First-principles data

PBEsol run on V₈Si₃Te₇ [No. 38] finished: density = 5.91 g/cm^3, ΔE vs. competing phases = 102 meV atom⁻¹, DOS at the Fermi level = 0.26 per eV per atom
r2SCAN run on Sc2GeAs [R-3m], (10-11) surface finished: E_vac − EF = 3.1 eV
the study of doping limits (r2SCAN, against HSE06's band edges) run on Y₂O₂(O₂) [No. 12] finished: p-type Fermi-level pinning energy above the valence-band maximum = 0.15 eV
r2SCAN run on Ti2Ga5Ge [P4/nmm] finished: net spin moment = 0.0 μB per atom
r2SCAN+rVV10 run on layered hexagonal MgMoN₂ finished: density = 6.42 g/cm^3, ΔE vs. competing phases = -239 meV atom⁻¹, cohesive energy = 5.48 eV per atom
r2SCAN+rVV10 run on beta-Li₃VO₄, point defect Va_{O}⁰ finished: net magnetic moment of the vacancy supercell relative to the pristine supercell = 0.00 μB
r2SCAN run on LiZnGe3N5 [P21] finished: density = 5.36 g/cm^3, ΔE vs. competing phases = 41 meV atom⁻¹, cohesive energy = 4.23 eV per atom
r2SCAN run on Ti₅AlGeSi₈ [No. 2] finished: net spin moment = 0.0 μB per atom
HSE06 run on calcium bismuth manganese oxide (Ca₂BiMnO₆) [No. 36] finished: formation energy from the elements = -2.0 eV per atom
r2SCAN+U run on Li₂Mg₉HfW₄O₂₄ [No. 146] finished: net spin moment = 0.0 μB per atom
r2SCAN, against HSE06's band edges run on Mg4As2Te [P63/mmc], interstitial H finished: donor transition level below the conduction band minimum = 0.79 eV, depth of the deepest CTL from the closest band edge = 0.72 eV, acceptor CTL w.r.t. VBM = 0.72 eV, defect formation energy of interstitial hydrogen in the +1 charge state for EF at the top of the valence band = 1.16 eV
evGW0 run on LiC₃₂O₄N₂H₃₃ [No. 1] finished: calculated bandgap energy = 4.8 eV
r2SCAN run on Co2FeAl [Fm-3m] finished: bulk modulus = 205 GPa
DD-r2SCANH with spin-orbit coupling run on SrSnSe2 [R-3m] finished: calculated bandgap energy = 1.8 eV
HSE06 run on epsilon-FeSi [P213] finished: calculated bandgap energy = 0.0 eV; vs experiment: band gap 0.04 eV (approximate value, correlation-induced gap)
r2SCAN run on Ca₁₀(O₂)(PO₄)₆ [No. 1] finished: EST (hole) = 1.67 eV, ε_STH − ε_VBM = 3.29 eV